Simulation summary

CuAu-type In0.5Ga0.5P, (001) in-plane biaxial strain of +2.4%
functional: GW (G₀W₀@PBEsol)
computed band gap: 1.40 eV
measured: In0.5Ga0.5P (phase not stated): band gap = 1.83 eV (p-type layer in tandem cell)

cesium uranate (Cs2UO4) (I4/mmm, tetragonal)
functional: HSE
computed band gap: 3.70 eV

Al2SnN (P63/mmc), on the lattice of Sc2SnN
functional: HSE
computed band gap: 0.00 eV

Sr2CoNbO6 (Fm-3m)
functional: MS2
computed band gap: 1.90 eV

Sr3ZnO4 (Amm2, orthorhombic)
functional: evGW0@r2SCAN
computed band gap: 3.43 eV

1T-titanium disulfide (P-3m1, trigonal), under uniaxial strain of -2% in the [0001] direction
functional: HSE06+D3(BJ)
computed band gap: 0.57 eV
measured: unstrained TiS2 (1T, P-3m1): band gap = 0.17 eV

Zr2Ag2Ga3Sn (Fmmm, orthorhombic)
functional: HISS
computed band gap: 0.00 eV

Al3B2Sb5 (I-4m2)
functional: HSE
computed band gap: 0.78 eV